m-HfO₂(001), bare and reconstructed, then with O replaced by 2 Cl at 2.8 per nm², recoil ejection of HfCl from the surface, kick away from the surface along its normal, on HfCl as a whole incl. bridging ligands, 4 Hf-O, 1 Hf-Cl and 1 Cl-Hf anchoring bonds, Hf 3.39 Å below the topmost atom, 1.06 nm² cell, 0 K by r²SCAN → average QTAIM charge of the Cl atoms directly bonded to it before the impulse -0.67 e, average QTAIM charge of the Hf atoms directly bonded to it before the impulse 2.56 e, average QTAIM charge of the O atoms directly bonded to it before the impulse -1.27 e